First-principles data

At the rev-vdW-DF2 level, adsorbed Rh(CH2CHCH2)3 on Rh(100) (remark: a bond is so stretched that an adsorbate may be little more than its pieces) shows a shortest adsorbate-surface Rh-Rh bond length of 2.58 Å, a smallest bond length between C of the adsorbate and Rh of the surface of 2.08 Å, a smallest bond length between H of the adsorbate and Rh of the surface of 1.87 Å, a max. Rh-C bond length (adsorbate) of 2.23 Å, a r_max(C–C), adsorbate-internal bonds of 1.47 Å and a d(C–H) in the adsorbate of 1.16 Å.